With r2SCAN+U, we obtain for Mn2OF2 in Cc a largest altermagnetic splitting of 0.34 eV, a mean altermagnetic splitting of 0.098 eV and a lead of the best altermagnetic order over the best other of 8.9 meV per magnetic atom.

With r2SCAN+U, we obtain for CrTcSbO6 in P-421m a largest altermagnetic splitting of 0.14 eV, a mean altermagnetic splitting of 0.025 eV and a lead of the best altermagnetic order over the best other of 24.3 meV per magnetic atom.